{"compound": "titanium molybdenum silicide Ti₃MoSi₂", "space_group": "Fmm2, No. 42", "system": "+2% [010] uniaxial strain, lateral dimensions fixed", "method": "LDA", "theoretical band gap Eg [eV]": 0.00}
{"compound": "tantalum titanium molybdenum phosphide TaTiMoP₃", "space_group": "R3, No. 146", "method": "PET-OMAD-S (machine-learned potential)", "modulus of rigidity (Hill average) [GPa]": 117.4, "Hill Young's modulus EH [GPa]": 290.7, "C11 [GPa]": 264.1, "C12 [GPa]": 103.4, "C13 [GPa]": 145.0, "C33 [GPa]": 402.8}